DFT results

HSE06+D3 predicts that O₂BrF in Cc has a theoretical E_g^dir of 4.575 eV. SCAN gives W₂MoSe₆ in P-6m2 a theoretical E_g^dir of 1.429 eV. r2SCAN+D3(BJ) predicts that SeO₂ in Pmc2₁ has a theoretical E_g^dir of 4.338 eV. optB88-vdW gives ordered Mg₀.₃₇₅Cd₀.₂₅Zn₀.₃₇₅O in Cm (at 12 gigapascals) a theoretical E_g^dir of 0.744 eV.